r²SCAN gives Fe2As3Se [Pm] a mean Bader charge (Fe) of 0.42 e, a mean Bader charge (As) of -0.15 e and a mean Bader charge (Se) of -0.40 e.